Pd2Se3, neutral Pd vacancy in a sheet, 20-atom cell, Pd-rich / DFT-HSE06 (remark: doubtful: it includes the strain energy of another functional's geometry) / formation energy 2.88 eV